First-principles data

CaCuP (space group P63/mmc, hexagonal), neutral vacancy on the P sublattice, pure-element reservoirs, 24-atom supercell by PET-MAD-S 1.6 (machine-learned potential) => formation energy 4.08 eV
In4AlGa3Se4Te4, two-dimensional structure by DFT (PBE) (remark: doubtful: the cell and its end members may not have kept one structure) => enthalpy of mixing from the two-dimensional end members InGaSeTe and InAlSeTe of the same structure type -2.678 meV/atom
TiTaAl6 (space group Cmmm, orthorhombic), neutral vacancy on the Ta sublattice, pure-element reservoirs, 32-atom supercell by PET-OMAD-S (machine-learned potential) => formation energy 2.05 eV
Th2N2BrCl (space group P21/m, monoclinic), S on the Br site, 1 in every 4 substituted by DFT (r2SCAN) => net spin magnetisation per cell 1 μB, largest on-site spin moment 0.416 μB